First-principles data

[r²SCAN] low-density non-crystalline InGaZnO4 (mass density 5.53 g/cm³), O atom (bonded to 2 In, 1 Ga and 1 Zn at 1.89 to 2.26 Å), defect-free, quenched sample 7 (remark: such values missed their lab check; a learned potential made the glass): ¹⁷O C_Q = -2.16 MHz, EFG tensor asymmetry = 0.35